Calculated properties

scheelite-type SrZnF4
functional: r²SCAN
C16: -13.0 GPa